DFT results

formula & symmetry & method & result \\
\hline
Sr₂Ca₃Ga₅Si₅ & P6̄m2 & DFT-r2SCAN & reflectance (450 nm) 42 %; reflectance (550 nm) 43 %; reflectance (633 nm) 36 %; reflectance (650 nm) 35 % \\
Na3LiNp2N6 & C2/m & r²SCAN shifted to the HSE06 gap & refractive index at long wavelengths 2.64; electronic permittivity 7.00; refractive index at 589 nm 3.10; birefringence at long wavelengths 0.748; birefringence at 589 nm 1.171; onset of direct absorption at 1 per μm 2.22 eV \\
Ni3Te2 & P21/m & DFT-r2SCAN & elastic constant (C44) 30.1 GPa; elastic constant (C55) 38.3 GPa; elastic constant (C66) 36.9 GPa; elastic constant (C15) -8.1 GPa; elastic constant (C25) -7.6 GPa; elastic constant (C35) -9.4 GPa \\
RbTlPbO3 & P21/m & DFT-r2SCAN & theoretical least direct gap 1.58 eV; theoretical band gap with spin-orbit coupling 1.48 eV \\